DFT results

Sc3Bi2Se [Immm] by DFT-LDA => calculated VBM–CBM gap 0.00 eV
AlAuS2 [R-3m, rhombohedral] by GGA-PBEsol => calculated VBM–CBM gap 1.44 eV